DFT results

| crystal | symmetry | case | functional | remark | highest Γ-point phonon frequency [cm^-1] | experiment |
|---|---|---|---|---|---|---|
| Zr3SSe3Te2 | P3m1 | - | r2SCAN+D3(BJ) | without LO-TO splitting | 301 | - |
| GaB3Sb2As2 | Cm | - | GGA-PBEsol | without LO-TO splitting | 624 | - |
| NbNiCo4 | F-43m | on the lattice of NbRhCo4 | GGA-PBEsol | without LO-TO splitting | 386 | - |
| Cd2ZnSeTe2 | I-4m2 | under +2.4% shear between [001] and [100] | HSE | without LO-TO splitting | 186 | - |
| YCu4Ag | F-43m | - | r²SCAN | without LO-TO splitting | 274 | - |
| Cd2Hg2ZnSe5 | Cm | -0.75% equibiaxial strain in (001) | Stillinger-Weber (force field) | without LO-TO splitting | 306 | - |
| ZnAlBTe4 | I-4 | - | r²SCAN | without LO-TO splitting | 513 | - |
| AuAlS2 | C2/c | +1.5% equibiaxial strain in (001) | r²SCAN | without LO-TO splitting | 446 | - |
| InGa3NAs3 | Pm | +3% equibiaxial strain in (010) | GGA-PBEsol | without LO-TO splitting | 498 | - |
| In2AlNAs2 | P3m1 | - | r²SCAN | without LO-TO splitting | 508 | - |
| Sn6S2Se3Te | P2/m | - | MACE-MPA-0 (machine-learned potential) | without LO-TO splitting | 200 | - |
| titanium nitride (TiN) | P-6m2 | in the MoN lattice | GGA-PBEsol | without LO-TO splitting | 456 | - |
| Hf2SnGeO8 | Cmm2 | - | PET-OMat-S (machine-learned potential) | without LO-TO splitting | 763 | - |
| tungsten trioxide (WO3) | P-42_1m | - | HSE | without LO-TO splitting | 1083 | - |
| KAg2PS4 | I-42m | - | r²SCAN | without LO-TO splitting | 522 | - |
| MnAl | Pm-3m | +2% biaxial strain in the (111) plane | SevenNet-l3i5 (machine-learned potential) | without LO-TO splitting | 307 | - |
| NaAgF6 | R-3m | at 1.5 GPa | GGA-PBEsol | without LO-TO splitting | 618 | - |
| Nb4Mo | I4/m | +0.5% equibiaxial strain in (001) | GGA-PBEsol | without LO-TO splitting | 225 | - |
| kesterite Ag2ZnSiS4 | - | +0.8% uniaxial deformation along [110] | HSE | without LO-TO splitting | 504 | - |
| Si7C | Cm | - | GFN1-xTB (tight binding) | without LO-TO splitting | 504 | - |
| Zr2Co2FeNi | C2/m | - | SevenNet-0 (machine-learned potential) | without LO-TO splitting | 252 | - |
| Pb4CdS5 | R-3m | - | revPBE0 | without LO-TO splitting | 245 | - |
| AlCoMoNi | Pmmm | - | GGA-PBEsol | without LO-TO splitting | 382 | - |
| rutile germanium dioxide | P4_2/mnm | under +6.75% shear between [001] and [110] | B3LYP | without LO-TO splitting | 842 | unstrained GeO2 (rutile, P42/mnm): highest zone-centre phonon 870 cm⁻¹ (single crystal, B2g, Raman) |
| cubic calcium metasilicate perovskite | - | uniaxially strained by +2% along [001], zero transverse strain | r²SCAN | without LO-TO splitting | 728 | - |
| In2Ga3As4Sb | Cm | on the lattice of In2Al3As4Sb | GGA-PBEsol | without LO-TO splitting | 250 | - |
| HfZrZn2Cu2Al2 | P-4m2 | - | PET-OMAD-S (machine-learned potential) | without LO-TO splitting | 272 | - |
| VW2NbC4 | Cmmm | - | PET-MAD-S 1.6 (machine-learned potential) | without LO-TO splitting | 701 | - |
| Zr2Ti3VO2 | Imm2 | -2.4% uniaxial deformation along [010] | GGA-PBEsol | without LO-TO splitting | 557 | - |
| Mn3Co4Ge | I4/mmm | -0.8% equibiaxial strain in (100) | r²SCAN | without LO-TO splitting | 315 | - |
| Zr3Mo2 | R-3m | - | SevenNet-0 (machine-learned potential) | without LO-TO splitting | 177 | - |
| iron diboride (FeB2) | Pnma | P = 15 GPa | r²SCAN | without LO-TO splitting | 991 | - |